First-principles data

Q: What does DFT-PBEsol give for Li1 S2 Y1 in No. 166?
A: The volume is 20 Å^3/atom.

Q: What does HISS give for a (001)-oriented Cu1 Ge1 Zr1 surface in No. 62 (14.6 Å film)?
A: The work function φ is 3.3 eV.

Task: estimate the DFT (r2SCAN) result for a (100)-oriented ordered In₀.₈Al₀.₂P₀.₈As₀.₂ surface in No. 119 (6.2 Å film).
Answer: ionization potential 5.3 eV

Q: What does HSE03 give for the (100) surface of SrScP in P4/nmm (22.9 Å film)?
A: The D(E) averaged from about 0.2 eV below to about 0.2 eV above EF is 0.651 states/eV per atom.

Task: estimate the hybrid DFT (HSE06) result for a neutral S vacancy (site 5 of 6) in a sheet of Sb3AsS6 (40-atom cell) (remark: doubtful).
Answer: ionization potential 5.6 eV

Q: What does hybrid DFT (HSE06) give for the (001) surface of VW5Mo6 in Immm (6.6 Å film)?
A: The work function φ is 4.9 eV.

Q: What does N12 give for Nb substituting for Lu in M'-LuTaO4 in P2/c (1 in 4)?
A: The substitution energy is 4.9 eV.

Q: What does DFT (r2SCAN) give for a (110)-oriented CsCl-type HfRu surface (13.6 Å film)?
A: The average nearest-neighbour interatomic distance is 2.733 Å, the film thickness measured between the outermost atomic centers is 11.43 Å and the minimum nearest-neighbour distance is 2.634 Å.